Calculated properties

| crystal | system | functional | remark | result |
|---|---|---|---|---|
| T-phase MgCl₂ homobilayer with parallel AA stacking | stacking sequence read from the bottom up, capital letters denote anions | r2SCAN+rVV10 | - | van der Waals gap (distance between facing atomic planes) 3.123 Å; interlayer shear mode frequency in the rigid-layer approximation 19.8 1/cm; interlayer breathing mode of rigid layers 41.7 1/cm |
| zincite (zinc(II) oxide) | Au dopant on a Zn site (AuZn), overall spin moment 1 μB when the defect charge is +2, 0 μB when it is +1 | HISS | such values missed their lab check | E_em for electron capture at q = +2 (vertical, if radiative) 2.20 eV; E_opt (vertical), hole photoionization to the valence band from charge +2 1.26 eV |